| formula | space group | system | method | remark | result | expt. |
|---|---|---|---|---|---|---|
| KBiTi2O6 | R3 | - | HSE06 | - | computed band gap 4.16 eV | K0.5Bi0.5TiO3 (alloy, P4mm): optical gap 3.01 eV (ceramic, direct, (αhν)^2 plot, UV-visible Tauc plot) |
| Li2UF6 | P31m | - | r2SCAN+U | - | magnetic moment 0.00 μB per atom | - |
| rhombohedral ZnCN₂ | R-3m, no. 166 | - | r2SCAN+rVV10 | - | magnetic moment 0.00 μB per atom | - |
| monoclinic MgHgCd₂Te₄ | C2, no. 5 | - | r2SCAN+rVV10 | - | density 6.19 g/cm³; energy above competing phases 108 meV/atom; cohesive energy 2.35 eV/atom | - |
| monoclinic Li₂SnGeS₄ | Cm, no. 8 | - | r2SCAN+rVV10 | - | volume 21.1 Å³ per atom | - |
| Be2B3P7O24 | C222 | - | r2SCAN+rVV10 | - | static dielectric constant 3.8 | - |
| LiAgBr2 | P4/mmm | - | HSE06 | - | computed band gap 2.35 eV | - |
| SnO(SO4) | C2/c | - | r2SCAN+rVV10, calibrated | - | isomer shift of ¹¹⁹Sn 0.19 mm/s | - |
| rhombohedral SrSn₂P₂ | R-3m, no. 166 | - | r²SCAN | - | density 4.90 g/cm³; states at Fermi level 0.02 per eV per atom | - |
| TiNbH4 | P4/mmm | - | r²SCAN | - | volume 7.5 Å³ per atom | - |
| orthorhombic HgICl | I2₁2₁2₁, no. 24 | - | HSE06+D3 | - | computed band gap 2.73 eV | - |
| rhombohedral Bi(HCO₂)₃ | R3m, no. 160 | - | r²SCAN | - | volume 10.1 Å³ per atom | - |
| tetragonal MnF₂ | P4₂/nmc, no. 137 | - | r2SCAN+U | - | largest atomic moment 4.31 μB; magnetisation 0.00 T; lead of parallel spins over the best other order -8.4 meV per magnetic atom | MnF2 (rutile, P42/mnm): ordered moment 5 μB (for Mn) |
| orthorhombic RhVO₄ | Cmmm, no. 65 | - | r²SCAN | - | density 6.01 g/cm³; cohesive energy 5.38 eV/atom; states at Fermi level 0.39 per eV per atom | - |
| LiSrF3 | Pm-3m | - | r²SCAN | - | static dielectric constant 16.9 | - |
| cubic Cs₂LiScCl₆ | Fm-3m, no. 225 | - | HSE06 | - | computed band gap 5.42 eV | - |
| monoclinic AgPO₃ | P2₁/c, no. 14 | - | r2SCAN+rVV10 | - | formation energy -1.73 eV per atom | - |
| trigonal Na₂ThF₆ | P321, no. 150 | - | r2SCAN+rVV10 | without LO-TO splitting | highest zone-center phonon 464 cm⁻¹ | - |
| LuIr3B2 | P6/mmm | - | r²SCAN | - | magnetic moment 0.00 μB per atom | - |
| orthorhombic Pt₆HgIn₅ | Imm2, no. 44 | - | r2SCAN+rVV10 | - | spin polarisation of the current, negative for the minority spin 0.0 %; root-mean-square Fermi velocity 8.66 10⁵ m/s; lowest plasma frequency of any direction 2.77 eV; resistivity times mean free path 18.1 10⁻¹⁶ Ω m²; resistivity times mean free path, along the best axis 7.7 10⁻¹⁶ Ω m²; resistivity times mean free path, along the worst axis 58.9 10⁻¹⁶ Ω m² | - |
| hexagonal Pt₃HgTl₂ | P6/mmm, no. 191 | - | r²SCAN | - | formation energy -0.14 eV per atom | - |
| tetragonal KNaAu₂H₆ | I-4m2, no. 119 | - | HSE06 | - | computed band gap 1.68 eV | - |
| trigonal Li₄(BH₄)Cl₃ | P31c, no. 159 | - | PBEsol | - | largest longitudinal piezoelectric stress coefficient 0.57 C/m²; largest transverse coefficient e31,f of a clamped film 0.43 C/m² | - |
| orthorhombic TaNS | Pmmn, no. 59 | - | r²SCAN | - | magnetic moment 0.00 μB per atom | - |
| L12 FeNi₃ | Pm-3m, no. 221 | - | r²SCAN | - | formation energy -0.13 eV per atom | - |
| orthorhombic CaIn₇Sn | Fmm2, no. 42 | wavelength: 633, thickness: 10 | PBEsol, for the best-conducting or the mean polarisation | - | energy of the lowest plasmon for the best-conducting or the mean polarisation 11.26 eV | - |
| rhombohedral CH₃NH₃SnI₃ | R3m, no. 160 | - | r2SCAN+rVV10 | - | magnetic moment 0.00 μB per atom | - |
| TiRhAs | Pnma | - | r²SCAN | - | magnetic moment 0.00 μB per atom | - |
| hexagonal RaVS₃ | P6₃/mmc, no. 194 | - | r²SCAN | - | largest atomic moment 1.13 μB; magnetisation 0.10 T; size of the spin polarisation at Fermi level 97 %; lead of parallel spins over the best other order 7 meV per magnetic atom | - |
| orthorhombic PbBrF | Pnma, no. 62 | - | r2SCAN+rVV10 | - | formation energy -1.86 eV per atom | - |
| rhombohedral SrHgS₂ | R-3m, no. 166 | - | r²SCAN | - | volume 33.9 Å³ per atom | - |
| orthorhombic Ba₂TlN | Cmcm, no. 63 | - | r2SCAN+rVV10 | - | formation energy -0.59 eV per atom | - |